{"formula": "Sm2VO5", "sg": "No. 62", "xc": "r2SCAN+U", "remark": "4f moments left out", "magnetization M [Bohr magnetons per atom]": 0.0}
{"formula": "tungsten dioxide (WO2)", "sg": "No. 31", "xc": "HSE06", "magnetization M [Bohr magnetons per atom]": 0.0}
{"formula": "lithium nitride (Li3N)", "sg": "No. 221", "xc": "r²SCAN", "magnetization M [Bohr magnetons per atom]": 0.0}
{"formula": "ZrNb12N", "sg": "No. 139", "xc": "r²SCAN", "magnetization M [Bohr magnetons per atom]": 0.0}
{"formula": "ScPd5As", "sg": "No. 123", "xc": "r²SCAN", "magnetization M [Bohr magnetons per atom]": 0.0}
{"formula": "cinnabar-type mercury selenide", "sg": "No. 152", "xc": "HSEsol", "magnetization M [Bohr magnetons per atom]": 0.0}
{"formula": "γ-yttrium disilicate", "sg": "No. 14", "xc": "r²SCAN", "magnetization M [Bohr magnetons per atom]": 0.0}
{"formula": "LiPd4O5", "sg": "No. 84", "xc": "r²SCAN", "magnetization M [Bohr magnetons per atom]": 0.0}
{"formula": "Zr5TiN6", "sg": "No. 164", "xc": "r²SCAN", "magnetization M [Bohr magnetons per atom]": 0.0}
{"formula": "K4Cu6O5", "sg": "P-62c", "xc": "r2SCAN+U", "magnetization M [Bohr magnetons per atom]": 0.0}
{"formula": "Mg4Pd4GeSb3", "sg": "No. 215", "xc": "r2SCAN+rVV10", "magnetization M [Bohr magnetons per atom]": 0.0}
{"formula": "LiPt4Te4", "sg": "No. 166", "xc": "r2SCAN+D4", "magnetization M [Bohr magnetons per atom]": 0.0}
{"formula": "BeAl2SiN4", "sg": "No. 82", "xc": "r²SCAN", "magnetization M [Bohr magnetons per atom]": 0.0}
{"formula": "SrPt2As2", "sg": "P21/c", "xc": "HSE06", "magnetization M [Bohr magnetons per atom]": 0.0}
{"formula": "MnPtO3", "sg": "No. 148", "xc": "r2SCAN+U", "magnetization M [Bohr magnetons per atom]": 0.0}
{"formula": "LiMgGa", "sg": "No. 129", "xc": "r²SCAN", "magnetization M [Bohr magnetons per atom]": 0.0}
{"formula": "Rb2W3O9(TeO3)", "sg": "No. 159", "xc": "r²SCAN", "magnetization M [Bohr magnetons per atom]": 0.0}
{"formula": "La13Bi11O24Se12", "sg": "No. 38", "xc": "HSE06", "magnetization M [Bohr magnetons per atom]": 0.0}
{"formula": "K4PtHf4O12", "sg": "No. 164", "xc": "r²SCAN", "magnetization M [Bohr magnetons per atom]": 0.0}
{"formula": "TiSeS", "sg": "No. 156", "xc": "r2SCAN+rVV10", "magnetization M [Bohr magnetons per atom]": 0.0}
{"formula": "δ-molybdenum mononitride", "sg": "No. 186", "xc": "r2SCAN+rVV10", "magnetization M [Bohr magnetons per atom]": 0.0}
{"formula": "Rb4Te3S3", "sg": "No. 1", "xc": "r2SCAN+rVV10", "magnetization M [Bohr magnetons per atom]": 0.0}
{"formula": "TaW2", "sg": "No. 139", "xc": "r²SCAN", "magnetization M [Bohr magnetons per atom]": 0.0}
{"formula": "BiSn2O6", "sg": "No. 136", "xc": "r2SCAN+rVV10", "magnetization M [Bohr magnetons per atom]": 0.0}